With PBE+D3(BJ), we obtain for Bi4SSeTe4 (C2/m) (under an applied pressure of 8 GPa) a maximum first-shell S–neighbour separation r_max of 2.901 Å and a relative volume change of -12.60 %.
With r²SCAN+D3(BJ), we obtain for BiSbS3 (Immm) (under an applied pressure of 6 GPa) a maximum first-shell S–neighbour separation r_max of 2.804 Å and a relative volume change of -9.939 %.
Calculations on marcasite FeS2 (Pnnm) (-2% biaxial strain in the (001) plane) with DFT-PBE yield a maximum first-shell S–neighbour separation r_max of 2.234 Å and a perpendicular strain ε_⊥ along the (001) normal of 1.031 %.
Calculations on NbWS4 (Cm) ((100) in-plane biaxial strain of +1%) with r²SCAN+D3(BJ) yield a maximum first-shell S–neighbour separation r_max of 2.483 Å and a perpendicular strain ε_⊥ along the (100) normal of -0.285 %.
With DFT (r2SCAN), we obtain for CuTaS3 (Pnma) a maximum first-shell S–neighbour separation r_max of 2.749 Å.
Calculations on MgCd2ZnS4 (Pmmm) with DFT-PBE yield a maximum first-shell S–neighbour separation r_max of 2.714 Å.
Calculations on RbNa5S6 (Amm2) ((010) in-plane biaxial strain of +3%) with DFT (LDA) yield a maximum first-shell S–neighbour separation r_max of 2.150 Å and a perpendicular strain ε_⊥ along the (010) normal of -2.440 %.
With r²SCAN+D3(BJ), we obtain for HfSn3S8 (C2/m) ((100) in-plane biaxial strain of +0.5%) a maximum first-shell S–neighbour separation r_max of 2.593 Å and a perpendicular strain ε_⊥ along the (100) normal of -0.352 %.
Calculations on SnSSe (Cm) ((001) in-plane biaxial strain of +2%) with r²SCAN+D3(BJ) yield a maximum first-shell S–neighbour separation r_max of 2.626 Å and a perpendicular strain ε_⊥ along the (001) normal of -1.523 %.
Calculations on TiSnS2Se2 (Cm) (-2.4% strain applied along the [100] axis) with DFT-PBE yield a maximum first-shell S–neighbour separation r_max of 2.697 Å and a ⟨ε_⊥⟩ of 0.676 %.
Calculations on BeZnSTe (Cm) (-1.6% biaxial strain in the (001) plane) with DFT (r2SCAN) yield a maximum first-shell S–neighbour separation r_max of 2.360 Å and a perpendicular strain ε_⊥ along the (001) normal of 1.270 %.
Calculations on WMo3S2Se6 (Cm) ((100) in-plane biaxial strain of -3%) with r²SCAN+D3(BJ) yield a maximum first-shell S–neighbour separation r_max of 2.389 Å and a perpendicular strain ε_⊥ along the (100) normal of 1.347 %.
With PBE+D3(BJ), we obtain for WMo3S8 (Pmm2) (under an applied pressure of 4.5 GPa) a maximum first-shell S–neighbour separation r_max of 2.391 Å and a relative volume change of -6.296 %.
Calculations on TaMo2ReS8 (Pmm2) ((010) in-plane biaxial strain of -1%) with PBE+D3(BJ) yield a maximum first-shell S–neighbour separation r_max of 2.440 Å and a perpendicular strain ε_⊥ along the (010) normal of 0.352 %.
With DFT (r2SCAN), we obtain for lautite (CuAsS) (Pnma) a maximum first-shell S–neighbour separation r_max of 2.289 Å.
With DFT (r2SCAN), we obtain for Pb2STe (Pmm2) a maximum first-shell S–neighbour separation r_max of 3.584 Å.